DFT results

tetragonal Sr2K2NiO2Te2 (I4/mmm) was studied in r²SCAN (remark: not the ground state; without LO-TO splitting), where its highest zone-center phonon equals 336 cm⁻¹. InGa3N2As2 (R3m) was studied in PBEsol (remark: without LO-TO splitting), where its highest zone-center phonon equals 554 cm⁻¹. tetragonal Ti4Ni4In2BiSb (I-4) (-1.5% biaxial strain in the (001) plane) was studied in HSEsol (remark: without LO-TO splitting), where its highest zone-center phonon equals 290 cm⁻¹. Within r²SCAN, trigonal Na3IF2 (P-3m1) (remark: without LO-TO splitting) is found to have a highest zone-center phonon of 288 cm⁻¹. rhombohedral MgAgCl3 (R-3) (+4.5% biaxial strain in the (0001) plane) was studied in r²SCAN+D3(BJ)-ATM (remark: without LO-TO splitting), where its highest zone-center phonon equals 271 cm⁻¹. tetragonal ZnIn2ZrN4 (I-4) (on the lattice of ZnSc2ZrN4) was studied in HSE06 (remark: without LO-TO splitting), where its highest zone-center phonon equals 722 cm⁻¹. GeTe2 (P-3m1) (on the lattice of SiTe2) was studied in r²SCAN+rVV10 (remark: without LO-TO splitting), where its highest zone-center phonon equals 157 cm⁻¹. Within r²SCAN+D3(BJ), SrV2O6 (C2/m) (+2.4% biaxial strain in the (010) plane, other dimensions held) (remark: without LO-TO splitting) is found to have a highest zone-center phonon of 940 cm⁻¹. Within PET-OMat-S (machine-learned potential), orthorhombic WCoPt (Imm2) (+1% uniaxial strain along [010]) (remark: without LO-TO splitting) is found to have a highest zone-center phonon of 209 cm⁻¹. Within HSE06, rhombohedral LuAuF6 (R-3) (remark: doubtful: the result may have an error that comes from the set-up or the analysis; without LO-TO splitting) is found to have a highest zone-center phonon of 748 cm⁻¹. Within PBEsol, cubic MgYFe4 (F-43m) (remark: without LO-TO splitting) is found to have a highest zone-center phonon of 273 cm⁻¹. Within PBEsol, Hf4P (Pm-3m) (remark: without LO-TO splitting) is found to have a highest zone-center phonon of 506 cm⁻¹. Within PET-OMat-S (machine-learned potential), Sn2GeSi5 (P3m1) (remark: without LO-TO splitting) is found to have a highest zone-center phonon of 443 cm⁻¹. Within rev-vdW-DF2, 1T-TaSe2 (+1.6% uniaxial strain along [11-20], other dimensions held) (remark: without LO-TO splitting) is found to have a highest zone-center phonon of 255 cm⁻¹. orthorhombic CaZn3O4 (Amm2) was studied in SevenNet-0 (machine-learned potential) (remark: without LO-TO splitting), where its highest zone-center phonon equals 556 cm⁻¹. Within PBEsol, tetragonal Zr2TiAu (P4/mmm) (+0.8% biaxial strain in the (100) plane) (remark: without LO-TO splitting) is found to have a highest zone-center phonon of 239 cm⁻¹. tetragonal Zr8Pt2AgAu (I4/mmm) (-2.4% biaxial strain in the (100) plane) was studied in PBEsol (remark: without LO-TO splitting), where its highest zone-center phonon equals 237 cm⁻¹. orthorhombic Ta2Pd (Fmmm) was studied in PET-OMat-S (machine-learned potential) (remark: without LO-TO splitting), where its highest zone-center phonon equals 167 cm⁻¹. Within PET-OMat-S (machine-learned potential), orthorhombic ordered Mg0.2Cd0.4Zn0.4Te (Imm2) (remark: without LO-TO splitting) is found to have a highest zone-center phonon of 272 cm⁻¹. monoclinic ordered ZnTe0.25S0.75 (Pm) was studied in r²SCAN+rVV10 (remark: without LO-TO splitting), where its highest zone-center phonon equals 337 cm⁻¹. Within SevenNet-l3i5 (machine-learned potential), A15 Ti3Ir (+1.2% biaxial strain in the (001) plane) (remark: without LO-TO splitting) is found to have a highest zone-center phonon of 342 cm⁻¹. orthorhombic TaVIr2O8 (Immm) (-1% biaxial strain in the (001) plane) was studied in PET-OMat-S (machine-learned potential) (remark: without LO-TO splitting), where its highest zone-center phonon equals 814 cm⁻¹. tetragonal PbSe2 (P4_2/mnm) was studied in r²SCAN (remark: without LO-TO splitting), where its highest zone-center phonon equals 166 cm⁻¹. Within HSE06, tetragonal Ca4BiTe2Br (I4/mmm) (at 1.5 GPa) (remark: without LO-TO splitting) is found to have a highest zone-center phonon of 191 cm⁻¹.